{"formula": "the reactant complex of the gas-phase oxidative addition CoH(PF3)3 + CH3CH2I → CoH(C2H5)I(PF3)3", "case": "singlet", "xc": "ωB97X-D3(BJ)", "carbon–iodine distance for the bond that the reaction cleaves [Å]": 2.13, "Mayer bond order for the carbon–iodine bond that undergoes cleavage in the reaction": 1.00, "distance between the Co and C atoms that become bonded in the reaction [Å]": 3.65, "cobalt-carbon bond order from Mayer analysis for the bond that the reaction forms": 0.00, "distance between the Co and I atoms that become bonded in the reaction [Å]": 2.51, "cobalt-iodine bond order from Mayer analysis for the bond that the reaction forms": 0.61}